DFT results

At the PBE level, half-Heusler ZrCoBi shows a birefringence (extraordinary less ordinary index) of 0.000.
At the SevenNet-0 (machine-learned potential) level, ordered Si0.5Ge0.25Sn0.25 (space group Cm) shows a volume of 24.4 Å³/atom.
According to TPSS, CuTe2I(110) surface (space group P21/c) (8.0 Å slab) (remark: doubtful: it includes the strain energy of another functional's geometry) has a surface energy of 0.20 J/m2.
At the LDA level, a two-dimensional crystal of scandium(III) chloride (ScCl3) (space group R-3) (4 layers thick) shows an electron effective mass of 1.75 m_e.
At the PET-OMAD-S (machine-learned potential) level, neutral interstitial Li in Ge2Si5C (space group I-4) (32-atom cell, μi = μi(pure element)) shows a formation energy of 0.29 eV.
According to PBE, a neutral Co vacancy (4-fold site) in spinel tricobalt tetraoxide (supercell of 28 atoms) (remark: doubtful: the moment doesn't fit the electron count, so bands are partly filled on this k-mesh) has a net spin moment of the cell of 1.672 μB and a largest spin moment on one atom of 2.352 μB.
According to LDA, ordered Sn0.5Ge0.5Bi2Te4 (space group Cm) (remark: doubtful: the gap is so narrow that the bands may be inverted) has an electron effective mass of 0.09 m_e.
At the PBEsol level, a neutral Ti antisite on the Si site in TiGeSi2O8 (space group Immm) (36-atom cell, μi = μi(pure element)) shows a formation energy of -0.84 eV.
According to PBEsol, a neutral Pd antisite on the Fe site in FePdSi4 (space group R-3m) (24-atom cell, μi = μi(pure element)) has a formation energy of 0.71 eV.
According to LDA, TaMoS4 (space group C2/m) (remark: doubtful) has a density of states within about 0.4 eV of the Fermi level of 0.430 states/eV per atom.
At the PBE level, Se substituting for N (site 2 of 6) in ScAlN2 (space group P3m1) (1 in 18) shows a net spin moment of the cell of 1 μB and a largest spin moment on one atom of 0.075 μB.
According to LDA, a two-dimensional crystal of titanium(IV) sulfide (TiS2) (space group P-3m1) (1 ML) has a cleavage energy of 0.40 J/m2.